| Compound | System | Method | Remark | C_Q (e²qQ/h) of ⁷¹Ga [MHz] |
|---|---|---|---|---|
| amorphous InGaZnO4 (cooled at 270 K/ps) | Ga atom (bonded to 5 O; 3.74 Å from the defect) at an O vacancy holding one H (charge -1; as H on metal; the missing O was bonded to 2 In and 2 Zn; nearest metals Zn at 1.9 Å, In at 2.0 Å, In at 2.5 Å, Zn at 2.8 Å and In at 3.5 Å) | HSE06 on r2SCAN geometries | such values missed their lab check; a learned potential made the glass; metals trap two of the electrons, and in HSE06 such forms are almost never as stable as charge +1; includes a lasting rearrangement of the glass | -24.9 |